Simulation summary

Formula; Method; Remark; Result
I4/mcm Mo2B(001) on I-4 ZnIn2Se4(100); r2SCAN+rVV10 with HSE06 band edges; this method failed a lab check: a barrier's change between two metals on one substrate; "barrier height ΦBn 0.42 eV; barrier height ΦBp 1.39 eV"
trigonal AgScSe2(10-10) with a SiO2(100) [P41212] overlayer; r2SCAN+rVV10 with HSE06 band edges; -; "valence-band offset (SiO2 minus AgScSe2) -3.89 eV; conduction-band offset (SiO2 minus AgScSe2) 2.32 eV"